Simulation summary

Within LAK on r2SCAN geometries, an O atom (neighbours Ga at 1.84 Å (which has 4 O), Zn at 1.94 Å (4 O), In at 2.06 Å (5 O); 2.62 Å from the defect) at an O vacancy (charge +1; the missing O was bonded to 1 In, 1 Ga and 2 Zn; nearest metals Zn at 2.2 Å, Ga at 2.3 Å, In at 2.5 Å, Zn at 2.7 Å and Zn at 2.9 Å) in amorphous 1:1:2 indium-gallium-zinc oxide (remark: not checked against measurements; a learned potential made the glass; this form is never the stable one in HSE06) is found to have an isotropic ¹⁷O hyperfine coupling of -71.2 MHz, a principal ¹⁷O hyperfine value (smallest in size) of -62.6 MHz, a principal ¹⁷O hyperfine value (middle in size) of -63.2 MHz and a principal ¹⁷O hyperfine value (largest in size) of -87.8 MHz. An O atom (neighbours Ga at 1.84 Å (which has 3 O), Zn at 1.88 Å (4 O), Zn at 1.88 Å (4 O); 3.22 Å from the defect) at an O vacancy holding one H (charge 0; as H on metal; the missing O was bonded to 3 Ga; nearest metals Ga at 1.7 Å, Ga at 1.9 Å, Ga at 2.1 Å, Zn at 2.6 Å and Zn at 3.4 Å) in amorphous Ga-Zn mixed oxide with a molar Ga-to-Zn ratio of 1:2 was studied in r2SCAN meta-GGA (remark: not checked against measurements; a learned potential made the glass; it may ionize in a larger cell; this form is never the stable one in HSE06), where its isotropic ¹⁷O hyperfine coupling equals -49.7 MHz, its principal ¹⁷O hyperfine value (smallest in size) equals -38.1 MHz, its principal ¹⁷O hyperfine value (middle in size) equals -38.3 MHz and its principal ¹⁷O hyperfine value (largest in size) equals -72.6 MHz. An O atom (neighbours Ga at 1.83 Å (which has 4 O), In at 2.09 Å (4 O), Ga at 2.11 Å (5 O); 2.02 Å from the defect) at an O vacancy (charge +1; the missing O was bonded to 1 In and 2 Ga; nearest metals In at 1.9 Å, Ga at 1.9 Å, Ga at 2.3 Å, Ga at 3.1 Å and Ga at 3.7 Å) in amorphous In-Ga mixed oxide with a molar In-to-Ga ratio of 1:2 was studied in HSE06 on r2SCAN geometries (remark: not checked against measurements; a learned potential made the glass; this form is never the stable one in HSE06), where its isotropic ¹⁷O hyperfine coupling equals -63.4 MHz, its principal ¹⁷O hyperfine value (smallest in size) equals -51.6 MHz, its principal ¹⁷O hyperfine value (middle in size) equals -52.0 MHz and its principal ¹⁷O hyperfine value (largest in size) equals -86.6 MHz. Within r2SCAN meta-GGA, an O atom (neighbours Ga at 1.82 Å (which has 4 O), Zn at 1.93 Å (4 O), In at 2.11 Å (4 O); 2.73 Å from the defect) at an O vacancy (charge +1; the missing O was bonded to 1 In and 3 Zn; nearest metals In at 1.8 Å, Zn at 2.2 Å, Zn at 2.4 Å, Zn at 2.5 Å and Ga at 3.5 Å) in amorphous InGaZnO4 (cooled at 270 K/ps) (remark: not checked against measurements; a learned potential made the glass; it may ionize in a larger cell; this form is never the stable one in HSE06) is found to have an isotropic ¹⁷O hyperfine coupling of -83.0 MHz, a principal ¹⁷O hyperfine value (smallest in size) of -73.0 MHz, a principal ¹⁷O hyperfine value (middle in size) of -73.0 MHz and a principal ¹⁷O hyperfine value (largest in size) of -102 MHz.